1. a-GeO2, reaction Ge-O + HBr → Ge-Br + H-O of one molecule with one Ge-O bond, after reaction at a typical 1.75 Å bond between the Ge under attack (4 O neighbors) and the leaving O (2 Ge neighbors, bond angle 135°): r2SCAN+rVV10 (remark: a learned potential made the glass; the attacked bond doesn't fully break) Bader charge of the attacked Ge 2.34 e, Bader charge of the leaving O -1.26 e, Bader charge of the molecule's Br -0.41 e, Bader charge of the transferred H 0.65 e
2. non-crystalline In-Ga oxide of metal composition In:Ga = 2:1, O atom (bonded to 3 In and 1 Ga; 3.97 Å from the defect) at an O vacancy holding two H (charge 0; as two H on metals; the missing O was bonded to 2 In and 1 Ga; nearest metals Ga at 1.9 Å, In at 2.0 Å, In at 2.1 Å, In at 3.4 Å and In at 3.8 Å): DFT-r2SCAN (remark: such values missed their lab check; a learned potential made the glass; the structure isn't a minimum in HSE06; includes a lasting rearrangement of the glass) quadrupole coupling C_Q of ¹⁷O 2.50 MHz, field-gradient asymmetry η 0.89
3. Al3Sc (space group Pm-3m), L12 structure, under a constant hydrostatic tension of 2 GPa, in tension along [100], other stresses relaxed, stress and strain counted from the hydrostatic state: RPBE (remark: past the first instability in r2SCAN) true tensile stress (at 27.5% tensile strain) 14.3 GPa, true tensile stress (at 30% tensile strain) 14.3 GPa, true tensile stress (at 32.5% tensile strain) 14.1 GPa, true tensile stress (at 35% tensile strain) 13.8 GPa
4. a shorted capacitor of polar (Pca21) Hf0.5Zr0.5O2 (001) between Mo(110) electrodes, 8 cation planes thick, ordered alloy, bcc Mo strained to fit the film, single domain, polarization counted from cubic fluorite, with In in place of all the outermost cations and 1/2 O removed for each outermost cation at its top interface: r2SCAN+rVV10 (remark: not checked against measurements; an interface reacted; such voltages were far off in lab checks, mostly with the wrong sign) built-in voltage (top electron barrier minus bottom, at zero displacement field) 1.54 V